Simulation summary

Within HSE06 hybrid DFT, AlSc4YN6 [Pmmm, orthorhombic] is found to have a formation energy of -1.8 eV/atom.
WVZrSi6 [Fmm2, orthorhombic] was studied in r2SCAN meta-GGA, where its formation energy equals -0.3 eV/atom.